Computed values

Ni₂PtPdFe₂Co₂ (space group P2/m); PET-OMat-S (machine-learned potential); energy relative to the composition-weighted average of CoFePdNi and CoFePtNi in their P2/m forms: -0.792 meV atom⁻¹